Calculated properties

Na<sub>2</sub>CdGeO<sub>4</sub> (I-42m) by r2SCAN -> cell volume per atom 14.4 Å³ per atom
SbSeBr (P21/m) by r2SCAN+D4 -> cell volume per atom 31.1 Å³ per atom
LaWSbO6 (P212121) by PBEsol -> cell volume per atom 15.1 Å³ per atom
(S<sub>12</sub>)(CO<sub>2</sub>) (R-3m) by r2SCAN+rVV10 -> cell volume per atom 24.7 Å³ per atom
Ni<sub>2</sub>In<sub>2</sub>Sn (P3m1) by r2SCAN -> cell volume per atom 17.7 Å³ per atom
HfSnO<sub>4</sub> (P2/c) by r2SCAN -> cell volume per atom 12.1 Å³ per atom
Zr<sub>5</sub>Ge<sub>3</sub> (I4/mcm) by r2SCAN -> cell volume per atom 19.8 Å³ per atom
Li<sub>2</sub>PtAl<sub>2</sub> (P-3m1) by r2SCAN -> cell volume per atom 18.1 Å³ per atom
Zr<sub>9</sub>N<sub>10</sub> (C2/m), no spin by r2SCAN -> cell volume per atom 13.7 Å³ per atom
SrSc<sub>2</sub>Sn<sub>2</sub>Se (Pmmn) by r2SCAN+rVV10 -> cell volume per atom 25.5 Å³ per atom
CdZn<sub>2</sub>F<sub>6</sub> (Pbcn) by r2SCAN -> cell volume per atom 12.1 Å³ per atom
CsIr<sub>2</sub>Si<sub>2</sub> (I4/mmm) by r2SCAN -> cell volume per atom 24.3 Å³ per atom
Be<sub>2</sub>TiN<sub>2</sub> (P-3m1) by r2SCAN -> cell volume per atom 7.6 Å³ per atom
ZrS2 (Pnnm) by HSEsol -> cell volume per atom 21.9 Å³ per atom
KSc<sub>2</sub>HfTaN<sub>5</sub> (P6<sub>3</sub>/mmc) by r2SCAN+rVV10 -> cell volume per atom 12.3 Å³ per atom
Li<sub>4</sub>Co<sub>2</sub>Al<sub>5</sub> (Cmcm) by r2SCAN -> cell volume per atom 13.5 Å³ per atom